DFT results

At the r²SCAN+rVV10 with HSE06 band edges level, BiO2(11-1) covered by monoclinic ZrO2(11-1) shows a valence-band edge of ZrO2 above that of BiO2 of -0.108 eV and a conduction-band edge of ZrO2 above that of BiO2 of 2.78 eV.
At the r²SCAN+rVV10 with HSE06 band edges level, Pm-3m BaZrO3(100) on P4/nmm PbBrF(001) shows a valence-band edge of BaZrO3 above that of PbBrF of 1.69 eV and a conduction-band edge of BaZrO3 above that of PbBrF of 3.10 eV.
At the r²SCAN+rVV10 with HSE06 band edges level, TiO2(112) [I41/amd] covered by Si(100) shows a valence-band edge of Si above that of TiO2 of 2.55 eV and a conduction-band edge of Si above that of TiO2 of 0.0742 eV. When the interface of Si with TiO2 (amorphous) is measured, the conduction band offset is 0.1 eV (TiO2's edge is the higher, film). When the interface of Si with TiO2 (anatase) is measured, the valence band offset is 1 eV (Si's edge is the higher, film, amorphous interfacial layer present, temperature-dependent leakage current).
At the r²SCAN+rVV10 with HSE06 band edges level, F-43m AlAs(110) on C2/m Al2O3(100), fit 2 shows a valence-band edge of AlAs above that of Al2O3 of 3.37 eV and a conduction-band edge of AlAs above that of Al2O3 of -1.29 eV.
According to r²SCAN+rVV10 with HSE06 band edges, ZnSe(110) covered by trigonal SiO2(10-10) has a valence-band edge of SiO2 above that of ZnSe of -3.06 eV and a conduction-band edge of SiO2 above that of ZnSe of 2.46 eV.
At the r²SCAN+rVV10 with HSE06 band edges level, P63mc BeO(10-10) on Pnma Ca2Sn(001) shows a valence-band edge of BeO above that of Ca2Sn of -5.66 eV and a conduction-band edge of BeO above that of Ca2Sn of 3.56 eV.
At the r²SCAN+rVV10 with HSE06 band edges level, AlAs(110) covered by ScAlO3(100) shows a valence-band edge of ScAlO3 above that of AlAs of -3.37 eV and a conduction-band edge of ScAlO3 above that of AlAs of 1.19 eV.
At the r²SCAN+rVV10 with HSE06 band edges level, Ga2AsP(001) [zincblende (100)] covered by CaS(100) shows a valence-band edge of CaS above that of Ga2AsP of -1.69 eV and a conduction-band edge of CaS above that of Ga2AsP of -0.0540 eV.
According to r²SCAN+rVV10 with HSE06 band edges, BaHI(001) covered by NaF(100) has a valence-band edge of NaF above that of BaHI of -2.31 eV and a conduction-band edge of NaF above that of BaHI of 3.03 eV.
According to r²SCAN+rVV10 with HSE06 band edges, AgGaTe2(101) covered by Li2Te(110) has a valence-band edge of Li2Te above that of AgGaTe2 of -0.688 eV and a conduction-band edge of Li2Te above that of AgGaTe2 of 1.17 eV.
According to r²SCAN+rVV10 with HSE06 band edges, Ba2ZrO4(001) covered by SnO2(110) has a valence-band edge of SnO2 above that of Ba2ZrO4 of -1.87 eV and a conduction-band edge of SnO2 above that of Ba2ZrO4 of -3.62 eV.
At the r²SCAN+rVV10 with HSE06 band edges level, AlInP2(100) [zincblende (110)] covered by NaCl(100), fit 2 shows a valence-band edge of NaCl above that of AlInP2 of -3.32 eV and a conduction-band edge of NaCl above that of AlInP2 of 1.18 eV.
According to r²SCAN+rVV10 with HSE06 band edges, SnS2(0001) covered by V2MoO8(010) has a valence-band edge of V2MoO8 above that of SnS2 of -0.692 eV and a conduction-band edge of V2MoO8 above that of SnS2 of -1.03 eV.
According to r²SCAN+rVV10 with HSE06 band edges, Bi2TeO6(110) covered by AgInS2(110) has a valence-band edge of AgInS2 above that of Bi2TeO6 of 1.79 eV and a conduction-band edge of AgInS2 above that of Bi2TeO6 of 0.273 eV.
According to r²SCAN+rVV10 with HSE06 band edges, P-3m1 MgI2(0001) on P-3m1 La2O2S(0001) has a valence-band edge of MgI2 above that of La2O2S of -1.25 eV and a conduction-band edge of MgI2 above that of La2O2S of -1.20 eV.
At the r²SCAN+rVV10 with HSE06 band edges level, Fm-3m SrTe(100) on Fm-3m BaSe(100) shows a valence-band edge of SrTe above that of BaSe of 0.838 eV and a conduction-band edge of SrTe above that of BaSe of 0.368 eV.